According to DFT-PBEsol, LaHg2 in P6/mmm has a density of states within about 0.2 eV of the Fermi level of 0.670 states/eV per atom and a mean Fermi velocity of 5.591 10⁵ m/s.
According to DFT-PBE, AuCr2RuO4 in C2/m (remark: not the ground state) has a density of states within about 0.2 eV of the Fermi level of 0.503 states/eV per atom, a spin polarisation near the Fermi level of -63.94 % and a largest spin moment on one atom of 2.360 μB.